Computed values

Task: estimate the HSE06+D3(BJ) result for Mg2ZnSi3N6 [P31m] (remark: doubtful: it includes the strain energy of another functional's geometry).
Answer: ZnSiN$_{2}$–MgSiN$_{2}$ mixing energy (P3m1 endmembers as reference) -7.529 meV per atom